DFT results

## ZnGa2GeP4 (I-42m)
r2SCAN results
volume: 20.1 Å3/atom